Simulation summary

| Compound | Method | Remark | Adsorption energy relative to the free atom (negative = bound) [eV] |
|---|---|---|---|
| single Co adatom on Cu(100) with 0.25 ML W substituted into the top layer | DFT (PBEsol) | the same calculation in r2SCAN+rVV10 missed its lab check on metal adatoms; a lower site may have been missed; the adatom is metastable, as it's lower once it enters or rearranges the surface; the adatom is partly embedded, or the surface buckles under it; the added element's arrangement is assumed | -5.716 |
| Ti adatom on Al(100) | DFT (PBEsol) | the same calculation in r2SCAN+rVV10 missed its lab check on metal adatoms; functionals disagree on its spin | -4.397 |
| Ta adatom on Zr(0001) | DFT (PBEsol) | the same calculation in r2SCAN+rVV10 missed its lab check on metal adatoms | -6.436 |
| Nb adatom on Ag(100) | DFT (PBEsol) | the same calculation in r2SCAN+rVV10 missed its lab check on metal adatoms | -3.475 |
| a single In adatom on Ta(100) | r²SCAN+rVV10 | this method missed its lab check on metal adatoms | -3.503 |
| P adatom on Zn(0001) | r²SCAN+rVV10 | not checked against measurements | -3.254 |
| Sb adatom on Ir(100) | RPBE | not checked against measurements | -4.956 |
| single Co adatom on 1 ML pseudomorphic Co/Ru(0001) | r²SCAN+rVV10 | this method missed its lab check on metal adatoms; it's partly embedded in the top layer; the added element's arrangement is assumed | -4.210 |